Simulation summary

Task: estimate the HSEsol result for CsRbGeBr4 [I4mm] (-2% biaxial strain in the (110) plane).
Answer: calculated band gap 1.6 eV

Q: What does MS2 give for Hf2SiN [P63/mmc]?
A: The formation energy is -1.1 eV per atom.